Computed values

ZnSiBi2 (I-42d), no spin | r²SCAN+rVV10 | density: 7.05 g/cm³ | cohesive energy: 2.68 eV/atom | states at Fermi level: 0.01 per eV per atom